{"compound": "two-atom system of uncharged F and Sc in free space", "system": "lowest electronic state found, positive if the Sc end is positive", "method": "scalar-relativistic r²SCAN", "dipole at 0.4 Å internuclear separation [D]": 1.08, "dipole at 0.45 Å internuclear separation [D]": 1.06, "dipole at 0.5 Å internuclear separation [D]": 2.02, "dipole at 0.6 Å internuclear separation [D]": 1.00, "dipole at 0.7 Å internuclear separation [D]": 0.21, "dipole at 0.8 Å internuclear separation [D]": -1.29}